Calculated properties

* interstitial H in amorphous InGaZnO4 of low density (4.75 g/cm³), 168-atom sample no. 7: HISS + transition-state theory with r2SCAN prefactors (remark: a learned potential made the glass; the activation energy is too high, to judge by measurements) trap-limited defect diffusivity at 100 °C as log10(D in cm²/s), EF at the CBM, trapping in charge state -1 -29.3, trap-limited defect diffusivity at 200 °C as log10(D in cm²/s), EF at the CBM, trapping in charge state -1 -23.4, trap-limited defect diffusivity at 300 °C as log10(D in cm²/s), EF at the CBM, trapping in charge state -1 -19.5, trap-limited defect diffusivity at 400 °C as log10(D in cm²/s), EF at the CBM, trapping in charge state -1 -16.8
* interstitial H near the interface of SiO2 on Si(001) under 1.5% biaxial tension, 0.4 Å into the amorphous SiO2 from interface 1, bonded to 1 Si at charge +1, bonded to 1 H at charge -1: r2SCAN (remark: one site in one model; one charge is only metastable; includes a wider rearrangement of the stack; the defect moves or rebonds away from this site; not converged with the cell's size; its depth differs with its charge; the same calculation in HSE06 missed its lab check) defect level (+1/-1) above EV of silicon 0.73 eV
* polar orthorhombic (Pca21) ZrO2, (001) film at -1% biaxial strain: r2SCAN+rVV10 mean Born charge of zirconium 5.38 e, mean Born charge of oxygen -2.69 e
* dissociation of adsorbed HCN into adsorbed CN and H on Rh(111): optB88-vdW//rev-vdW-DF2 (remark: not checked against measurements) surface reaction energy ΔE, each adsorbate in its own cell 0.05 eV